Si3Ge [P3m1] | DFT-PBE | ρ: 3.063 g cm⁻³ | ⟨dNN⟩: 2.389 Å | unit cell dimension a: 3.903 Å | unit-cell edge length c: 6.446 Å | mean interatomic distance between silicon and its 4 nearest neighbouring atoms: 2.394 Å | mean interatomic distance between germanium and its 4 nearest neighbouring atoms: 2.415 Å
ordered In0.5Al0.375Ga0.125N [Pm, No. 6] | DFT-PBE | ρ: 5.612 g cm⁻³ | ⟨dNN⟩: 1.987 Å | unit cell dimension a: 5.841 Å | lattice constant b: 3.349 Å | unit-cell edge length c: 10.92 Å | conventional-cell β: 90.19 degrees
MoO3 [Cmcm, No. 63] | DFT-PBEsol | ρ: 4.237 g cm⁻³ | unit cell dimension a: 5.536 Å | lattice constant b: 5.572 Å | mean interatomic distance between molybdenum and its 6 nearest neighbouring atoms: 1.942 Å [measured: MoO3 (rhombic, Pnma): density 4.7 g/cm³]
Pb4Te3S [Pm-3m] | DFT-r2SCAN | ρ: 7.805 g cm⁻³ | ⟨dNN⟩: 3.210 Å | unit cell dimension a: 6.420 Å | mean interatomic distance between tellurium and its 6 nearest neighbouring atoms: 3.210 Å | mean interatomic distance between sulfur and its 6 nearest neighbouring atoms: 3.210 Å
ordered GaAlSi0.75Ge0.25O5 [P1, No. 1] | DFT-PBE | ρ: 3.795 g cm⁻³ | ⟨dNN⟩: 1.744 Å | unit cell dimension a: 5.732 Å | lattice constant b: 8.073 Å | unit-cell edge length c: 8.167 Å | mean interatomic distance between germanium and its 4 nearest neighbouring atoms: 1.766 Å
ordered CdS0.8Te0.2 [I-4m2, No. 119] | DFT-PBEsol | ρ: 5.143 g cm⁻³ | ⟨dNN⟩: 2.559 Å | unit cell dimension a: 4.226 Å | unit-cell edge length c: 29.57 Å | mean interatomic distance between cadmium and its 4 nearest neighbouring atoms: 2.582 Å
ordered In0.5Ga0.5P0.25As0.5Sb0.25 [Pm, No. 6] | DFT-PBEsol | ρ: 5.333 g cm⁻³ | ⟨dNN⟩: 2.505 Å | unit cell dimension a: 7.294 Å | lattice constant b: 4.167 Å | unit-cell edge length c: 7.305 Å | conventional-cell β: 109.6 degrees
SnCaZn2Hf4O12 [Immm, No. 71] | DFT-PBEsol | ρ: 8.133 g cm⁻³ | ⟨dNN⟩: 2.091 Å | unit cell dimension a: 7.793 Å | lattice constant b: 7.873 Å | unit-cell edge length c: 7.956 Å | mean interatomic distance between zinc and its 4 nearest neighbouring atoms: 2.063 Å
ordered Mg0.25Zn0.125Cd0.625O [Cm, No. 8] | DFT-r2SCAN | ρ: 5.734 g cm⁻³ | ⟨dNN⟩: 2.039 Å | unit cell dimension a: 12.16 Å | lattice constant b: 6.937 Å | unit-cell edge length c: 5.522 Å | conventional-cell β: 90.39 degrees
W2VMoSi8 [P-1] | DFT-PBEsol | ρ: 7.779 g cm⁻³ | ⟨dNN⟩: 2.561 Å | unit cell dimension a: 4.505 Å | lattice constant b: 6.362 Å | unit-cell edge length c: 6.364 Å | mean interatomic distance between molybdenum and its 10 nearest neighbouring atoms: 2.599 Å
SrPbHfTiO6 [Pmmm, No. 47] | DFT-PBEsol | ρ: 7.965 g cm⁻³ | ⟨dNN⟩: 2.140 Å | unit cell dimension a: 4.031 Å | lattice constant b: 5.635 Å | unit-cell edge length c: 5.665 Å | mean interatomic distance between strontium and its 12 nearest neighbouring atoms: 2.822 Å
BiSbTe3 [P2/m, No. 10] | PBE+D3(BJ) | ρ: 7.166 g cm⁻³ | ⟨dNN⟩: 3.047 Å | unit cell dimension a: 7.503 Å | lattice constant b: 4.315 Å | unit-cell edge length c: 10.50 Å | conventional-cell β: 103.3 degrees